orthorhombic HfZn4Zr in Immm, (1 0 0) facet, film 8.5 angstroms in thickness by r2SCAN => E_vac − EF 4.50 eV
tetragonal Cu4P2Y in P42/mnm, (0 0 1) facet, film 5.6 angstroms in thickness by HSE06 => mean density of states in a window of roughly ±0.2 eV centred on EF 0.250 states/eV per atom